Formula & Space group & Case & Theory & Remark & Result \\
\hline
CoPt₇ & Fm3̄m & - & GGA-PBEsol & - & density of states within about 0.4 eV of the Fermi energy 1.378 states/eV per atom; spin polarisation in the vicinity of the Fermi level -29.04 %; G_VRH 91.87 GPa; Hill-averaged Young's modulus 248.3 GPa; elastic constant C11 371.3 GPa; elastic constant C12 231.9 GPa \\
Mo₂CuAl₉ & P312 & - & r2SCAN meta-GGA & - & density of states within about 0.4 eV of the Fermi energy 0.457 states/eV per atom \\
Mn2Al2SiGe & Imma & - & GGA-PBEsol & - & density of states within about 0.4 eV of the Fermi energy 0.535 states/eV per atom; spin polarisation in the vicinity of the Fermi level -42.61 %; highest spin moment of any atom 1.623 μ_B; excess enthalpy over a mechanical mixture of P4/nmm MnAlGe and P4/nmm MnAlSi 1.301 meV per atom \\
LaCuZnGa₂ & I4̄m2 & V_Ga⁰, periodic cell with 25 atoms & BEEF-vdW & - & density of states within about 0.4 eV of the Fermi energy 0.558 states/eV per atom \\
Mg₃ZnAl₃Ge₂ & P31m & Zn_Al⁰, periodic cell with 27 atoms & r2SCAN meta-GGA & - & density of states within about 0.4 eV of the Fermi energy 0.247 states/eV per atom \\
BaRuO₃ & P6₃mc & Fe_Ru, dopant: Fe, 25% & r2SCAN meta-GGA & doubtful: the cells may be in different spin or electronic states, so their differences needn't come from the stated change & density of states within about 0.4 eV of the Fermi energy 0.289 states/eV per atom; spin polarisation in the vicinity of the Fermi level -63.82 %; net spin magnetic moment per cell 6 μ_B; highest spin moment of any atom 1.594 μ_B \\
Sc₂Cr₂CSi₂ & C2/m & - & r2SCAN meta-GGA & - & density of states within about 0.4 eV of the Fermi energy 0.402 states/eV per atom \\
PtCu₆Zn & P4/mmm & Pt_Cu⁰ (site 1 of 2), periodic cell with 32 atoms & HSEsol & - & density of states within about 0.4 eV of the Fermi energy 0.217 states/eV per atom \\
MoPt2-type WPt₂ & - & Ir_Pt, 1 out of 18 & r2SCAN meta-GGA & - & density of states within about 0.4 eV of the Fermi energy 0.492 states/eV per atom \\
GeSi₈C & R3m & Pb_Si (site 1 of 8), 1 out of 32 & GGA-PBEsol & - & density of states within about 0.4 eV of the Fermi energy 0.117 states/eV per atom \\
Fe₃Pt₂Ni₅ & P4/mmm & Co_Ni (site 2 of 3), dopant: Co, 10% & GGA-PBEsol & - & density of states within about 0.4 eV of the Fermi energy 1.152 states/eV per atom; spin polarisation in the vicinity of the Fermi level -40.48 %; net spin magnetic moment per cell 24.33 μ_B; highest spin moment of any atom 2.741 μ_B \\
YZr₄N₄ & I4/m & P_N, 1 out of 16 & HSEsol & - & density of states within about 0.4 eV of the Fermi energy 0.286 states/eV per atom \\
Y₂GaSnGe & Cm & - & WC & - & density of states within about 0.4 eV of the Fermi energy 0.513 states/eV per atom \\
Zr₃Ir₄ & R3̄ & - & r²SCAN+rVV10 & - & density of states within about 0.4 eV of the Fermi energy 0.567 states/eV per atom \\
Sr₂CaPt₇Al₂ & R3̄m & Cd_Al, dopant: Cd, 12.5% & r2SCAN meta-GGA & - & density of states within about 0.4 eV of the Fermi energy 0.392 states/eV per atom \\
ZrCu₆Ga₆ & Immm & - & HSE06 hybrid DFT & - & density of states within about 0.4 eV of the Fermi energy 0.194 states/eV per atom \\
AuAg₂In & I4̄m2 & - & HSE06 hybrid DFT & - & density of states within about 0.4 eV of the Fermi energy 0.269 states/eV per atom \\
Lu2Ir2O7 & Fd-3m & N substituting for O (next to 4 Lu), 1 in 28 & r2SCAN meta-GGA & - & density of states within about 0.4 eV of the Fermi energy 0.435 states/eV per atom \\
In₂Al₂NAs₃ & Amm2 & V_As⁰ (site 2 of 2), periodic cell with 32 atoms & r²SCAN+SOC & - & density of states within about 0.4 eV of the Fermi energy 0.083 states/eV per atom \\
MnFe₂Al₃ & P2/m & - & GGA-PBEsol & - & density of states within about 0.4 eV of the Fermi energy 0.918 states/eV per atom; spin polarisation in the vicinity of the Fermi level -49.22 %; highest spin moment of any atom 2.227 μ_B \\
Sc₄FeRh₃ & I4/mmm & V_Sc⁰, periodic cell with 32 atoms & r²SCAN+rVV10 & doubtful: the cells may be in different spin or electronic states, so their differences needn't come from the stated change & density of states within about 0.4 eV of the Fermi energy 0.508 states/eV per atom; spin polarisation in the vicinity of the Fermi level -27.14 %; net spin magnetic moment per cell 5.693 μ_B; highest spin moment of any atom 2.329 μ_B \\
Mn₁₀Ge₃Si₃ & P6̄2m & Ge_Si⁰, periodic cell with 32 atoms & GGA-PBEsol & - & density of states within about 0.4 eV of the Fermi energy 0.924 states/eV per atom; spin polarisation in the vicinity of the Fermi level 2.45 %; net spin magnetic moment per cell 45.81 μ_B; highest spin moment of any atom 2.814 μ_B \\
Fe₆PtPdNi₄ & P4mm & Cu_Ni (site 3 of 4), dopant: Cu, 12.5% & GGA-PBEsol & - & density of states within about 0.4 eV of the Fermi energy 0.807 states/eV per atom; spin polarisation in the vicinity of the Fermi level -46.38 %; net spin magnetic moment per cell 38.17 μ_B; highest spin moment of any atom 2.751 μ_B \\
Zr₃Ti₄N₇ & R3̄m & - & WC & - & density of states within about 0.4 eV of the Fermi energy 0.384 states/eV per atom \\